LaAgC in No. 12, no spin by r²SCAN+rVV10 -> formation energy -0.26 eV per atom
Ti2Ta3AlC4 in No. 187 by r2SCAN -> formation energy -0.78 eV per atom
cubic BN, doped with 10^18.78 cm⁻³ Be, grown at 900 °C with anion share 1 and 10^0 bar of hydrogen by our DFT code (r²SCAN) (remark: hydrogen from H2 or its compound with the anion, whichever gives it the lower chemical potential; an upper limit) -> log10 of the compensating charge per cm³ 12
TiTe3 (titanium tritelluride) in No. 193 by rev-vdW-DF2 -> calculated band gap 0.00 eV
Pb2HgO2Cl2 in No. 12 by HSE06+D3 -> formation energy -1.05 eV per atom
cubic magnesium peroxide, ion: Mg, by: vacancy by the learned potential PET-MAD (on structures that it relaxed and DFT didn't) -> migration barrier for Mg by vacancies, by a learned potential 1.75 eV, migration barrier for Mg by vacancies in all three directions, by a learned potential 1.75 eV
Sb impurity in Cu at 380 °C and −0.8 GPa by PBEsol barriers and modes in the five-frequency model (remark: positive pressure is hydrostatic tension) -> log10 of the solute's D in cm²/s -15.58
Li2Y2Cu2P3 (0001) surface in No. 164 by r2SCAN -> surface energy 0.51 J/m²
Cd-doped GaSb (10^18.92 cm⁻³) grown at 400 °C with an anion share of 0.7 by VASP (PBEsol with hybrid band edges) (remark: in holes, at the solubility limit) -> log10 of the doping limit per cm³ 19.31
LaCuSi in No. 109 by r2SCAN -> density 5.98 g/cm³, energy above competing phases 23 meV/atom, cohesive energy 4.81 eV/atom, states at Fermi level 0.66 per eV per atom
Si-polar (111) surface of zinc-blende SiC at −3% applied strain with CN at two-thirds of the sites and arsenic at the rest by our DFT code (LDA) (remark: counted from the hydrogen-terminated face) -> added surface stress -1.44 N/m
MoO2Cl2 (molybdenum dioxydichloride) in No. 42 by r2SCAN -> Fröhlich coupling α of the electrons 1.83, binding of the electrons' large polaron 139.5 meV, electronic permittivity behind the polarons 3.75, static permittivity behind the polarons 5.3, mean energy of the longitudinal polar phonons 74 meV
In(TeO3)Br (100) surface in No. 14 by r²SCAN+rVV10 -> semilocal electron affinity 3.54 eV, semilocal ionisation energy 7.03 eV
Bi-containing Si(001) at +3% strain in equilibrium with a reservoir of Sb at Δμ = −0.2 eV by our DFT code (LDA) -> surface energy 0.621 J/m², clearing potential -0.957 eV, mean surface stress 0.354 N/m, distance to a phase boundary 0.72 eV, segregation energy -1.19 eV
LiSbO3 (lithium antimonate) in No. 52 by r2SCAN -> binding energy of a hydrogen-like donor 57.89 meV, orbital radius of a hydrogen-like donor 10.4 Å, static permittivity that screens a point charge 12.0
CeNi4Cd in No. 216 by r2SCAN -> magnetic moment 0.01 μB per atom
TbNi4Zn in No. 216 by r2SCAN -> formation energy -0.35 eV per atom
Pt/Co3/Rh1/Zn1 at −2% strain by Quantum ESPRESSO (ultrasoft) -> work function 4.58 eV, cap's work of separation 5.00 J/m²
SrPd6Bi in No. 123 by r2SCAN -> volume 17.9 Å³ per atom
Li3MgAlTe4 in No. 62 by r2SCAN -> formation energy -0.98 eV per atom
type-B CoSi2 on silicon doped at 3 × 10²⁰ cm⁻³ with aluminum occupying 1/3 of the sites in plane 0 by our DFT code (PBE) -> work of separation 3.11 J/m², Fermi level's depth in the slab's own bands 0.00 eV, log10 of the n-type contact resistivity -9.13 Ω cm², log10 of the p-type contact resistivity -8.87 Ω cm²
NdLuO2Se in No. 58 by r2SCAN -> bulk modulus 115 GPa
CsRbPtGe in No. 40 by r²SCAN+rVV10 -> magnetic moment 0.00 μB per atom
Σ11(113) grain boundary in palladium with segregated yttrium by PBE -> boundary energy 0.184 J/m², embrittling potency 0.057 eV per solute, segregation energy of the least bound solute -0.309 eV, boundary expansion 0.732 Å